crystal & symmetry & case & theory & remark & result \\
\hline
YCuS₂O₈ & Amm2 & - & SCAN & - & calculated lowest direct band-gap energy E_dir 2.897 eV \\
NbReS2Se2 & P-6m2 & -3% biaxial strain in the (0001) plane & r2SCAN+rVV10 & - & density of states N(E) averaged over approximately EF ± 0.2 eV 0.766 states/eV per atom \\
SnMoO₄F₂ & Pmmm & - & PET-OMAD-S (machine-learned potential) & - & bulk modulus K 144 GPa \\
In₂AlBN₄ & Cm & - & r2SCAN & - & calculated Eg 0.96 eV \\
magnetite (Fe3O4) & Fd-3m & +1% uniaxial strain along [001] & PBEsol & - & calculated Eg 0.00 eV \\
Zr₂Ni & I4/mcm & +1.2% (001) biaxial strain & EAM (force field) & - & elastic strain energy 2.342 meV/atom; average in-plane normal stress (+ tensile, − compressive) 1.720 GPa \\
Ga₂AlP₃ & I-4m2 & -0.75% (001) biaxial strain & MACE-MPA-0 (machine-learned potential) & without LO-TO splitting & top zone-centre optical mode 435 cm^-1 \\
SrCa₂F₆ & I4/mmm & -2% (001) biaxial strain & r2SCAN+D3(BJ) & - & direction-averaged hole mass mh (harmonic mean) 2.044 m₀; elastic strain energy 6.300 meV/atom; average in-plane normal stress (+ tensile, − compressive) -3.645 GPa \\